DFT results

r2SCAN on HSE06 geometries gives Y on Al's site next to interstitial H in alpha-Al2O3 (R-3c) (charge 0, spin 1/2, about C1 symmetry, nucleus: O with 4 Al at 1.85 to 1.98 Å and 1 H at 2.06 Å, 2.06 Å from the atom with the most spin) (remark: this charge is never the stable one) a quadrupole coupling eQVzz/h of ¹⁷O of 2.17 MHz and a net spin on the atom (in its Voronoi cell) of 0.050 electrons. PBEsol on HSE06 geometries gives the complex formed by F at the O position and N at the O position in hafnon (HfSiO<sub>4</sub>) (charge -1, spin 1/2, about Cs symmetry, nucleus: O with 1 Si at 1.65 Å and 2 Hf at 2.08 to 2.25 Å, 1.65 Å from the atom with the most spin, mean of 2 alike) (remark: this charge is never the stable one; the sign means little, as η is near 1) a quadrupole coupling eQVzz/h of ¹⁷O of 2.48 MHz. r2SCAN on HSE06 geometries predicts that Tc at the Ga position in β-Ga<sub>2</sub>O<sub>3</sub> (charge +3, spin 1/2, on the Ga site with 4 O at a mean 1.84 Å, about Cs symmetry, nucleus: O with 1 Tc at 1.76 Å and 2 Ga at 1.97 to 2.23 Å, 1.76 Å from the atom with the most spin, mean of 2 alike) has a quadrupole coupling eQVzz/h of ¹⁷O of -3.40 MHz and a net spin on the atom (in its Voronoi cell) of 0.071 electrons. r2SCAN on HSE06 geometries predicts that the complex formed by Mg at the Hf position and Ti at the Hf position in o-HfO<sub>2</sub> (No. 29) (charge -1, spin 1/2, about C1 symmetry, nucleus: O with 2 Hf at 2.00 to 2.08 Å and 1 Mg at 2.14 Å, 2.66 Å from the atom with the most spin) (remark: this charge is never the stable one; the electron may be partly the host's own) has a quadrupole coupling eQVzz/h of ¹⁷O of -0.97 MHz and a net spin on the atom (in its Voronoi cell) of 0.065 electrons. r2SCAN on HSE06 geometries gives Cl on O's site next to La on Zr's site in monoclinic ZrO2 (P21/c) (charge -1, spin 1/2, on the O site with 3 Zr at a mean 2.09 Å, about C1 symmetry, nucleus: O with 4 Zr at 2.11 to 2.38 Å, 2.13 Å from the atom with the most spin) (remark: the sign means little, as η is near 1) a quadrupole coupling eQVzz/h of ¹⁷O of 0.48 MHz.